Calculated properties

interface of Si with Ge, pseudomorphic on Si$_{0.25}$Ge$_{0.75}$(001); HSE06 + spin-orbit coupling; electron barrier from the first layer into the second: 0.727 eV; hole barrier from the first layer into the second: -0.651 eV; computed first layer's gap: 0.627 eV; computed second layer's gap: 0.704 eV [observed: the interface of Ge with Si: valence band offset = 0.78 eV (Ge's edge is the higher, unstrained, derived from SiGe alloys assuming core levels as reference, spatially resolved EELS); the interface of Si with Ge: conduction band offset = 0.24 eV (in size, 298 K, n-Ge on p-Si heterojunction, capacitance-voltage)]
interface of CdSeTe (93.75% Te) with Hg$_{0.125}$Cd$_{0.875}$S$_{0.125}$Te$_{0.875}$, pseudomorphic on CdTe(001); HSE06 + spin-orbit coupling; electron barrier from the first layer into the second: -0.251 eV; hole barrier from the first layer into the second: -0.060 eV; computed first layer's gap: 1.199 eV; computed second layer's gap: 0.888 eV